rVV10 gives Sr$_{2}$K$_{3}$TlO$_{4}$ (space group Cm) a mean bond length at the Tl site for 3-fold coordination of 2.474 angstrom and a mean bond length at the K site for 3-fold coordination of 2.607 angstrom.